Computed values

C$_4$H$_{16}$Cl$_2$CuN$_4$O$_8$ (P-1, #2)
functional: r²SCAN+U+rVV10
2p-projected electron count per C site in the occupied bands: 2.9
band center ε_2p − E$_{VBM}$ of occupied C states: -5.37 eV
2p-projected electron count per O site in the occupied bands: 4.7
band center ε_2p − E$_{VBM}$ of occupied O states: -4.16 eV
3p-projected electron count per Cl site in the occupied bands: 1.4
band center ε_3p − E$_{VBM}$ of occupied Cl states: -8.69 eV

Ag$_5$RhLa$_6$ (Cmmm, #65)
functional: r2SCAN meta-GGA
5d-projected electron count per La site in the occupied bands: 2.3
centroid of the occupied La 5d PDOS (E$_F$ = 0): -1.79 eV
4f-projected electron count per La site in the occupied bands: 0.2
centroid of the occupied La 4f PDOS (E$_F$ = 0): -1.61 eV
4d-projected electron count per Rh site in the occupied bands: 8.3
centroid of the occupied Rh 4d PDOS (E$_F$ = 0): -2.34 eV